Calculated properties

When MoTa2N3 (space group #155) (+1% axial strain in the [0001] direction) is calculated with HISS (remark: without LO-TO splitting), the ω_max(Γ) is 616 cm^-1.

We ran r2SCAN on PdTa (space group #129) (-1.5% equibiaxial strain in (001)) (remark: without LO-TO splitting) and found that its ω_max(Γ) is 204 cm^-1.

When Au3AsS4 (space group #31) is calculated with r2SCAN (remark: without LO-TO splitting), the ω_max(Γ) is 384 cm^-1.

We ran PBEsol on Li3SbSe3S (space group #8) (remark: without LO-TO splitting) and found that its ω_max(Γ) is 399 cm^-1.

We ran PBEsol on LaAgAlIn (space group F-43m) (remark: without LO-TO splitting) and found that its ω_max(Γ) is 215 cm^-1.

When Hg4MgSe2Te3 (space group #160) (with the lattice vectors of CdHg4Se2Te3) is calculated with MACE-MPA-0 (machine-learned potential) (remark: without LO-TO splitting), the ω_max(Γ) is 242 cm^-1.

We ran PET-OMat-S (machine-learned potential) on SnTi2HfC4 (space group #156) (remark: without LO-TO splitting) and found that its ω_max(Γ) is 673 cm^-1.

We ran MACE-MPA-0 (machine-learned potential) on NiMnTaTi (space group #216) (with the lattice vectors of TiTaMnIr) (remark: without LO-TO splitting) and found that its ω_max(Γ) is 198 cm^-1.